Computed values

crystal & space group & theory & remark & mixing energy relative to Cs2PbSnBr6 and Cs2CaSnBr6 in the P4/mmm structure [meV atom⁻¹] \\
\hline
Cs4CaPbSn2Br12 & I4/mmm & PBE & doubtful: the cell and its end members may not have kept one structure & 1.795 \\